First-principles data

Within PBEsol on rescaled r²SCAN geometries (VASP), interstitial helium at a coherent (111) twin boundary in Al (aluminum) (space group Fm-3m) (remark: not checked against measurements) is found to have a defect–fault interaction energy at the energetically preferred fault site, negative if attractive of -0.177 eV.

A C atom (in C5HF4O2; bonded to 2 C and O, and to Ti of the surface) of reacted hexafluoroacetylacetone (enol) (split into C5HF4O2 (on Ti), 2 × F (on Ti) and H (on Ti)) on clean Ti(0001) (adsorbate coverage of 0.84 per nm²) was studied in PBEsol ΔSCF on r²SCAN+rVV10 geometries (remark: its lab check passed, but had no case like this; other products may be lower), where its E<sub>B</sub>(C 1s) (E<sub>F</sub> = 0, calibrated to one experimental line) equals 286.46 eV.

Within r²SCAN on HSE06 geometries, a Sr atom occupying a Hf lattice site neighboring a Ti atom occupying a Hf lattice site in ordered Hf<sub>0.5</sub>Zr<sub>0.5</sub>O<sub>2</sub> (space group Pc) (polar orthorhombic phase, Hf and Zr in alternate (001) planes, charge -1, spin 1/2, about C1 symmetry, nucleus: Hf with 7 O at 2.04 to 2.27 Å, 3.14 Å from the atom with the most spin) (remark: this charge is never the stable one) is found to have a net unpaired spin inside the atomic Voronoi polyhedron of -0.004 electrons.

A Ga atom (bonded to 6 O; 4.00 Å from the defect) at an O vacancy (charge +2; the missing O was bonded to 1 In and 2 Ga; nearest metals In at 2.2 Å, Ga at 2.4 Å, Ga at 2.8 Å, In at 2.9 Å and In at 3.4 Å) in amorphous indium-gallium oxide (1:1 In:Ga) was studied in DFT (r2SCAN) (remark: not checked against measurements; a learned potential made the glass; includes a lasting rearrangement of the glass; without the cell's charged background, about 0.2 eV higher per unit of positive charge; with the core hole its sign may differ), where its Ga 1s BE shift (initial state only) vs. mean Ga BE of the defect-free film equals -0.26 eV and its ΔE<sub>B</sub>(Ga 1s, initial state) with respect to the same site in the defect-free cell equals 0.02 eV.

An O atom (bonded to 1 In, 2 Ga and 1 Zn; 3.43 Å from the defect) at an O vacancy (charge +2; the missing O was bonded to 2 Ga and 2 Zn; nearest metals Zn at 2.1 Å, Ga at 2.5 Å, Zn at 2.5 Å, Ga at 3.3 Å and Ga at 3.3 Å) in amorphous InGaZnO_x (In/Ga/Zn molar ratio 1/3/6) was studied in DFT (r2SCAN) (remark: such values missed their lab check; a learned potential made the glass; includes a lasting rearrangement of the glass), where its oxygen-17 quadrupolar coupling C_Q equals -1.44 MHz and its η (EFG) equals 0.58.

Within HISS, Co on Al's site in alpha-Al2O3 (space group R-3c) (net spin 3 μB at charge -1 and 2 μB at charge -2) (remark: this method missed its lab check) is found to have an E(−1/−2) - E<sub>VBM</sub> of 7.39 eV and an E<sub>CBM</sub> - E(−1/−2) of 2.05 eV.

Within r²SCAN+rVV10, the band of the antisymmetric C-H stretch of CH3 bonded to Ir (2 modes per cell) at the reacting site after the step SiMe3* → SiMe2* + Me* (earlier: SiMe3(NMe2) dissociates at its bond to NMe2) on clean Ir(111) (simulation cell of 1.0 nm²) (remark: such values missed their lab check in r2SCAN+rVV10; the product may have lower forms) is found to have an intensity-weighted band center in the harmonic approximation of 3092 1/cm, a Morse-estimated fundamental ν<sub>01</sub> of 2958 1/cm and a harmonic vibrational frequency upon H-to-D isotopic substitution of 2290 1/cm.

An O atom (bonded to 2 Ga and 2 Zn; 3.83 Å from the defect) at an O vacancy (charge +2; the missing O was bonded to 1 Ga and 2 Zn; nearest metals Zn at 1.7 Å, Ga at 2.6 Å, Zn at 3.1 Å, Zn at 3.2 Å and Ga at 3.3 Å) in amorphous Ga-Zn oxide (Ga:Zn = 1:2) was studied in DFT (r2SCAN) (remark: not checked against measurements; a learned potential made the glass; without the cell's charged background, about 0.2 eV higher per unit of positive charge; with the core hole its sign may differ), where its O 1s BE shift (initial state only) vs. mean O BE of the defect-free film equals 0.25 eV and its ΔE<sub>B</sub>(O 1s, initial state) with respect to the same site in the defect-free cell equals -0.08 eV.

An O vacancy holding one H (charge 0; as H on metal; the missing O was bonded to 1 In and 2 Ga; nearest metals Ga at 1.8 Å, In at 2.2 Å, Ga at 2.3 Å, Ga at 3.3 Å and Ga at 3.7 Å) in amorphous indium-gallium oxide (1:2 In:Ga) was studied in LAK on r²SCAN geometries (remark: not checked against measurements; a learned potential made the glass; this form is never the stable one in HSE06), where its In, Ga and H hyperfine-induced ESR width (SD of the full spectrum about its centre) equals 109.5 mT, its second-moment width √M<sub>2</sub> of the full In, Ga and H ESR hyperfine envelope omitting the nucleus with the largest share of M<sub>2</sub> equals 18.2 mT and its unpaired-spin participation ratio relative to the cell size (about 180 atoms) equals 0.028.

Within r²SCAN+rVV10, the reaction Al-O + HCl → Al-Cl + H-O of one molecule with one Al-O bond in amorphous LaAlO3 (at one 1.73 Å bond picked as typical, with the attacked Al bonded to 4 O, and the leaving O to 2 Al and 2 La at angles of 84°, 118° and 131° to the bond, in the product) (remark: a learned potential made the glass; other bonds change too; the molecule falls apart with no barrier; the attacked bond doesn't fully break) is found to have an attacked-Al Bader charge of 2.47 e, a net Bader charge on the departing O of -1.52 e, a net Bader charge on the reacting molecule's Cl of -0.82 e and a Bader charge of the transferred hydrogen of 0.63 e.

Ir substituting for one Ta atom at a depth of 0.8 Å in Si-terminated TaSi<sub>2</sub>(10-12) was studied in RPBE on rescaled rev-vdW-DF2 geometries (remark: the same calculation in rev-vdW-DF2 missed its lab check on pure metals), where its formation energy of substitutional Ir on the Ta site (referenced to the elemental solids) equals -0.22 eV and its energy of segregation from the corresponding site 4.2 Å deep to this site (negative if favorable) equals -1.26 eV.

A Zn atom occupying an In lattice site neighboring a Zr atom occupying an In lattice site in cubic indium(III) oxide (lowest-energy configuration for each charge state) was studied in hybrid DFT (HSE06) (remark: the pair may not be bound; the supercell may bias an open shell's anisotropy; not checked against measurements), where its change in charged-state formation energy at E<sub>F</sub> = VBM, q = +2, hydrostatic ΔV/V = -1.5% equals -22 meV, its change in charged-state formation energy at E<sub>F</sub> = VBM, q = +2, hydrostatic ΔV/V = +1.5% equals 15 meV, its change in defect formation energy at -2% biaxial strain in the (001) plane, most favorable orientation, charge state +2, Fermi level at the VBM equals -183 meV, its change in defect formation energy at +2% biaxial strain in the (001) plane, most favorable orientation, charge state +2, Fermi level at the VBM equals -11 meV, its strain-induced shift in formation energy for the lowest-energy defect orientation, uniaxial stress along [110], -1% strain, q = +2, E<sub>F</sub> = E<sub>VBM</sub> equals -33 meV and its strain-induced shift in formation energy for the lowest-energy defect orientation, uniaxial stress along [110], +1% strain, q = +2, E<sub>F</sub> = E<sub>VBM</sub> equals -3 meV.

Within hybrid DFT (HSE06), an In dangling bond (backed by two P and one O) with Mg in place of the In near the interface of Al2O3 on In-terminated InP(001) (0.4 Å deep in InP, from interface 1 at its cation-terminated top (001) face bordering Al<sub>2</sub>O<sub>3</sub>) (remark: one site in one model; shallow levels aren't counted) is found to have a charge state stable throughout the band gap of InP of 0.00 e.

An In atom (neighbours O at 2.06, 2.07, 2.11, 2.16 and 2.33 Å; nearest metal In at 3.02 Å; 4.61 Å from the defect) at an O vacancy holding one H (charge 0; as H on metal; the missing O was bonded to 1 In, 1 Ga and 1 Zn; nearest metals Zn at 1.7 Å, Ga at 1.8 Å, In at 2.3 Å, Zn at 3.4 Å and Zn at 3.5 Å) in amorphous In-Ga-Zn oxide (In:Ga:Zn = 5:1:6) was studied in DFT (r2SCAN) (remark: a learned potential made the glass; it may ionize in a larger cell; this form is never the stable one in HSE06), where its s-projected atomic spin population (PAW sphere) equals 0.002 electrons, its p component of the local spin magnetization in the PAW sphere equals 0.000 electrons and its d-orbital spin population in the atom's PAW sphere equals 0.000 electrons.

Within binary-encounter-Bethe (BEB) theory on Hartree-Fock orbitals with an ωB97M-V threshold, gaseous Si(O)Me2 (name: dimethyloxosilicon) (remark: this method missed its lab check) is found to have a total electron ionization (EI) cross-section maximum of 9.99 Å².

An O atom (bonded to 1 In and 2 Ga at 1.84 to 2.13 Å) in amorphous indium-gallium oxide (2:1 In:Ga) (pristine structure from quench run 6) was studied in DFT (r2SCAN) (remark: such values missed their lab check; a learned potential made the glass), where its oxygen-17 quadrupolar coupling C_Q equals 5.86 MHz and its η (EFG) equals 0.13.

HCl-mediated Al–P bond scission in the AlP model cluster Al(OH)<sub>2</sub>(H<sub>2</sub>O)-PH<sub>2</sub> in water (explicit solvation by 3 extra waters, 1 molar etchant in preassociated form, bond from metal to entering group formed first) was studied in DLPNO-CCSD(T)/CBS//B3LYP-D4 plus ωB97M-V/SMD solvation (remark: this method missed its lab check; the metal has fewer neighbors than in many solids, so may react far more easily than its film; the metal may hold too few waters; ωB97M-V's barriers on metals are below measured ones), where its ΔG‡(25 °C, largest rise from reactants or any earlier minimum) equals 48.0 kJ/mol and its lg(k/s⁻¹) per bond from Eyring theory at 25 °C and c(preassociated etchant) = 1 mol/L equals 4.4.

Within r²SCAN-D4//ωB97X-D3(BJ), the gas-phase oxidative addition of CH<sub>4</sub> to IrH(CO)<sub>3</sub> to form IrH<sub>2</sub>(CH<sub>3</sub>)(CO)<sub>3</sub> (remark: the same calculation in ωB97M-V missed its lab check on transition metals' reaction enthalpies) is found to have a ΔH<sub>rxn</sub> at 298 K of 2.5 kJ/mol.

the reaction Pt(CH3)3(Cp)* → Pt(CH2)(CH3)2(Cp)* + H* on Si-terminated PtSi(011) (axes b < a < c) precovered with 2.5 H per nm² (1.58 nm² cell) was studied in harmonic transition-state theory on RPBE//rev-vdW-DF2 (remark: any barrier to entering the layer is left out; may be too fast, as any rise to the separated fragments isn't counted), where its log₁₀ of the reaction probability per gas-surface collision at 300 °C, without blocking by the layer equals -18.5.

An O atom (bonded to 1 In and 2 Zn; to 1 In and 3 Zn without the defect; 3.22 Å from the defect) at an O vacancy with one H 3.8 Å away (charge -1; as H on metal; the missing O was bonded to 1 Ga and 2 Zn; the metals nearest to the vacant site are In at 1.6 Å, In at 1.8 Å, Zn at 1.9 Å, Zn at 3.5 Å and In at 3.6 Å) in amorphous InGaZnO_x (In/Ga/Zn molar ratio 5/1/3) was studied in DFT (r2SCAN) (remark: such values missed their lab check; a learned potential made the glass; it may ionize in a larger cell; metals trap two of the electrons, and in HSE06 such forms are almost never as stable as charge +1; the sign means little, as η is near 1), where its oxygen-17 quadrupolar coupling C_Q equals 4.41 MHz and its η (EFG) equals 0.95.

Within TASK on r²SCAN geometries, diamond-structure Si (Fd-3m) in which V replaces 0.781% of the atoms (N_V = 3.9×10²⁰ cm⁻³) (periodically repeated neutral dopants, lattice constants fixed at the undoped r2SCAN values, no SOC) (remark: not checked against measurements; its carriers are neither clearly free nor bound; the valence band edge is ill-defined) is found to have a mean energy of the majority-spin V d level in the conduction band relative to the VBM of 1.40 eV, a minimum energy of the spin-majority V d level in the CB, measured from the valence band maximum of 1.13 eV, a majority-spin V d band top in the conduction band, referenced to the valence band maximum of 1.70 eV, a filling of the majority-spin vanadium d level in the conduction band of 0.0 % and a percentage of the majority-spin V d level in the conduction band residing on V of 48 %.

A S atom occupying an O lattice site in baddeleyite (zirconium dioxide) (net charge +1, electron spin 1/2, host O site with 3 bonds to Zr averaging 2.09 Å, symmetry close to C1) was studied in hybrid DFT (HSE06) (remark: this charge is never the stable one), where its total oxygen spin population equals 0.43 electrons, its total sulfur spin population equals 0.55 electrons and its total zirconium spin population equals 0.02 electrons.

Within HISS, interstitial hydrogen near the interface between amorphous Y<sub>2</sub>O<sub>3</sub> and the underlying amorphous SiO<sub>2</sub> (amorphous Y<sub>2</sub>O<sub>3</sub> layer, 3.8 Å away from interface 1, bonded to 1 oxygen when the charge is +2 and to 3 yttrium when it is -1, Fermi level at the top of the valence band of amorphous Y<sub>2</sub>O<sub>3</sub>, with respect to H<sub>2</sub> molecules) (remark: one site in one model; includes a wider rearrangement of the stack; the H stays a proton, with its electrons on the stack's own atoms; not converged with the cell's size; not checked against measurements) is found to have a formation energy (q = 0) of 0.72 eV.

Within r²SCAN ΔSCF on r²SCAN+rVV10 geometries, a Si atom (bonded to 3 C and N; Si-C 1.86 to 1.88 Å, Si-N 1.88 Å) of intact adsorbed SiMe3(NHSiMe3) on bare β-Si3N4(0001) (coverage 0.67 per nm²) (remark: its lab check passed, but had no case like this; the surface is metastable, as it has a lower form; at best metastable, as a reacted form is lower) is found to have a Si 2p3/2 binding energy (referenced to the vacuum level of the adsorbate-free surface, calibrated to one measured line) of 106.91 eV, a Si 2p3/2 binding energy shift relative to the substrate peak of 0.10 eV, an initial-state contribution to the substrate-referenced silicon 2p3/2 binding-energy shift of -0.15 eV and a Si 2p3/2 final-state shift vs. the substrate line of 0.25 eV.

the aqueous cleavage of the Ge-H bond of Ge(GeH3)3-H (a cluster model of germanium) by F⁻ with NH4⁺ (3 more waters included explicitly, 1 mol dm⁻³ etchant with its components already associated, proceeds directly with no adduct) was studied in r²SCAN-D4/SMD//B3LYP-D4 (remark: this method missed its lab check), where its complexation free energy at 25 °C (reactant complex minus separated reactants) equals 25.3 kJ/mol, its transition-state Gibbs energy with respect to the separated reactants at 25 °C (Ge-F bond forming, Ge-H bond breaking, hydrogen transfer) equals 134.3 kJ/mol and its G<sub>rel</sub> of the product complex (25 °C, reference: infinitely separated reactants) equals 55.1 kJ/mol.

A Sn atom occupying a Hf lattice site neighboring a Zr atom occupying a Hf lattice site in monoclinic hafnia (space group P2<sub>1</sub>/c) (charge -1, spin 1/2, about C1 symmetry, nucleus: Hf with 7 O at 2.06 to 2.23 Å, 4.0 Å from the atom with the most spin) was studied in hybrid DFT (HSE06) (remark: this charge is never the stable one), where its net unpaired spin inside the atomic Voronoi polyhedron equals 0.008 electrons and its d-orbital spin population in the atom's PAW sphere equals 0.006 electrons.

Interstitial Ti in BN (space group F-43m) (neutral, 1e20 defects/cm³) was studied in PBEsol (partly with r²SCAN force constants) + T-matrix and Boltzmann transport (remark: the same calculation in r2SCAN missed its lab check; from a small supercell, whose images affect the defect strongly), where its average inverse relaxation time for phonon-defect scattering at 3 THz (force-constant change ΔK only) equals 0.35 ns⁻¹, its average inverse relaxation time for phonon-defect scattering at 4 THz (force-constant change ΔK only) equals 1.2 ns⁻¹, its average inverse relaxation time for phonon-defect scattering at 6 THz (force-constant change ΔK only) equals 7.1 ns⁻¹, its average inverse relaxation time for phonon-defect scattering at 8 THz (force-constant change ΔK only) equals 28 ns⁻¹, its average inverse relaxation time for phonon-defect scattering at 12 THz (force-constant change ΔK only) equals 210 ns⁻¹ and its average inverse relaxation time for phonon-defect scattering at 16 THz (force-constant change ΔK only) equals 230 ns⁻¹.

substitutional N on an O site near the amorphous HfO<sub>2</sub>/amorphous In<sub>3</sub>GaZn<sub>2</sub>O<sub>8</sub> interface (at a depth of 6.4 Å in amorphous In<sub>3</sub>GaZn<sub>2</sub>O<sub>8</sub> from interface 1, with 1 Ga, 2 In and 1 Zn nearest neighbors) was studied in HISS (remark: one site in one model; a metastable level in HSE06; the glass itself may hold the carrier; includes a wider rearrangement of the stack; the same calculation in HSE06 missed its lab check), where its Fermi level above the amorphous In<sub>3</sub>GaZn<sub>2</sub>O<sub>8</sub> VBM at which charge states +2 and +1 have equal formation energy equals 3.04 eV and its Fermi level above the amorphous In<sub>3</sub>GaZn<sub>2</sub>O<sub>8</sub> VBM at which charge states +2 and 0 have equal formation energy equals 2.48 eV.

Within r²SCAN+rVV10, a (101) superlattice of rutile TiO2 and SnO2 (3 and 1 cation planes in turn, stress-free, space group Pc, the ideal rutile cell's axes) (remark: this method missed its lab check; the rutile cell can't hold a distortion that may lower it; functionals disagree on whether it's polar; undoped rutile TiO2 comes out much too soft) is found to have a soft-mode wavenumber along a of 23 1/cm, a soft-mode frequency along the b axis of 76 1/cm, a soft phonon frequency for polarization along c of 23 1/cm, a soft-mode fraction of the ionic dielectric tensor component ε<sub>ion</sub>,aa of 0.88, a soft-mode share of the b-axis lattice permittivity of 0.22 and a soft-mode fraction of the ionic dielectric tensor component ε<sub>ion</sub>,cc of 0.86.

An O atom (bonded to 2 Ga and 2 Zn; 3.53 Å from the defect) at interstitial H (charge -1; as H on metal; nearest metals Zn at 1.6 Å, Zn at 1.8 Å, Ga at 3.1 Å, Ga at 3.2 Å and Zn at 3.3 Å) in amorphous gallium-zinc oxide (1:1 Ga:Zn) was studied in HSE06 on r²SCAN geometries (remark: such values missed their lab check; a learned potential made the glass; usually not the lowest form at this charge), where its oxygen-17 quadrupolar coupling C_Q equals 1.83 MHz.

Al-doped Si<sub>3</sub>Ge (P-4m2, 0.521% of Si sites substituted, 1.9×10²⁰ cm⁻³) (ordered alloy, periodic neutral dopants, site beside 2 Si and 2 Ge, undoped r2SCAN lattice, site symmetry mm2, no SOC) was studied in TASK on r²SCAN geometries (remark: not checked against measurements; another form is close in energy, and other methods may prefer it), where its M<sub>rms</sub>·V<sub>cell</sub> for dopant scattering of holes (q = 0.40 Å⁻¹, states 0.08 eV from E<sub>v</sub>) equals 220 eV Å³.

Within RPBE ΔSCF on r²SCAN+rVV10 geometries, a surface Cu atom (bonded to 9 Cu, and to N of the adsorbate; 0.3 Å above the adsorbate-free surface's top heavy atom; one of 3 alike) beside intact adsorbed Mo(NtBu)2(NMe2)2 on clean Cu(111) (adsorbate coverage of 0.67 per nm²) (remark: its lab check passed, but had no case like this) is found to have an E<sub>B</sub>(Cu 2p3/2) (E<sub>F</sub> = 0, calibrated to one experimental line) of 932.68 eV and a Cu 2p3/2 binding energy shift relative to the substrate peak of -0.13 eV.